| crystal | symmetry | case | theory | remark | conduction-band effective mass [mₑ] | lab value |
|---|---|---|---|---|---|---|
| LuAgS₂ | I4₁md | at p = 3 GPa | SCAN | - | 0.28 | - |
| Rb2Pt3S4 | Fmmm | - | DFT-LDA | - | 0.81 | - |
| C₁₄H₈Hg₂I₄S₆ | P1̄ | +2.25% equibiaxial strain in (001), other strain components zero | r2SCAN+D3(BJ) | doubtful | 2.53 | - |
| SrO | Pm-3m | at 20 GPa | rSCAN | - | 0.46 | SrO (Fm-3m) at ambient pressure: electron mass = 0.77 m_e (polaron, Hall mobility) |
| 15R-ZnS | R3m | - | DFT-LDA | - | 0.17 | ZnS (phase not stated): electron mass = 0.28 m_e (at Γ) |
| AgAlSe2 | Ibam | - | r2SCAN+D4 | - | 0.23 | - |
| ordered CuInSeTe₀.₅S₀.₅ | P1 | - | MGGAC | - | 0.11 | - |
| ordered Sc₀.₇₅Al₀.₁₂₅Ga₀.₁₂₅N | C2 | - | r2SCAN meta-GGA | - | 0.34 | - |
| KO | Cmce | +0.75% uniaxial strain parallel to [100] | HSE06 hybrid DFT | - | 1.10 | - |
| P2-NaCoO₂ | P6₃/mmc | +4.5% [11̄00]/[0001] shear strain | r2SCAN meta-GGA | doubtful | 1.15 | - |
| monoclinic NiWO₄ | - | - | DFT (PBEsol) | - | 0.84 | - |
| C₃H₃IO₂ | Cmce | at p = 1.5 GPa | vdW-DF-cx | - | 1.95 | - |
| dimorphite (As₄S₃) | Pnma | (001) plane strained biaxially by -1% | SCAN | - | 1.08 | - |
| Li₄HF₃ | Pm3̄m | +1.5% uniaxial strain parallel to [111] | rSCAN | - | 1.21 | - |
| Na₂ZnSiS₄ | I4̄ | at p = 2 GPa | rev-vdW-DF2+U | - | 0.29 | - |
| CsBi4Te6 | C2/m | - | DFT (PBEsol) | - | 0.15 | - |
| Pb₂GeCl₆ | C2/m | at the lattice parameters of Pb₂GeBr₆ | rVV10 | - | 0.76 | - |
| Pb₃BeSSe₃ | Cm | - | r2SCAN meta-GGA | - | 0.43 | - |
| Li2TaNbO6 | R3 | - | r2SCAN meta-GGA | doubtful | 1.33 | - |
| SrNa₂S₂ | P3̄m1 | - | r2SCAN meta-GGA | - | 0.30 | - |
| K₅CuP₂ | R3̄m | - | HSE06 hybrid DFT | - | 0.25 | - |
| Mg₂AgGaSeO₃ | Cm | - | r2SCAN meta-GGA | - | 0.22 | - |
| CsSnBiBr₆ | P3̄1c | - | DFT (PBEsol) | - | 0.63 | - |
| SrMg₄O₅ | C2/m | (001) plane strained biaxially by +3% | DFT (PBEsol) | - | 0.32 | - |